{"compound": "interstitial oxygen in a stack of amorphous HfO2 sandwiched between TiN(111) electrodes with 5.2 more O atoms per nm²", "system": "interface 1, 1.3 Å from the electrode's surface plane, 8.6×10¹³ /cm²", "method": "DFT-HSE06", "remark": "one site in one model; the defect moves or rebonds away from this site; includes a wider rearrangement of the stack; run without spin; not checked against measurements", "defect formation energy for electrons exchanged with the electrode Fermi level, with respect to O2 molecules [eV]": -5.54}